{"compound": "densified SiO₂ glass", "system": "one CO2 molecule, at one cell's lowest site, centred 3.02 Å from the nearest atom of the undisturbed glass, closest contact O to O 2.68 Å", "method": "r2SCAN on r2SCAN+rVV10 geometries", "remark": "not checked against measurements; the glass is a bond-switching model", "solution energy (relative to the free gas, negative if bound) [eV]": 0.06}